rev-vdW-DF2 run on Zn2P2S6 [C2/m, No. 12] finished: formation energy = -0.45 eV atom⁻¹